First-principles data

DFT-r2SCAN predicts that Al2NiTi (space group I4/mmm) (ε_[001] = +4.5%, uniaxial) has a near-Fermi-level density of states (DOS, window half-width ≈ 0.2 eV) of 0.475 states/eV per atom, a Fermi-surface average of vF of 3.680 10⁵ m/s, a spin polarization near the Fermi level of 18.25 % and a largest on-site spin moment of 1.130 μ_B.

PET-OMat-S (machine-learned potential) predicts that ordered Ta0.5Nb0.5P (space group P-6m2) has a lowest q = 0 optical phonon frequency ν_opt (minus sign if imaginary) of 107.0 cm^-1.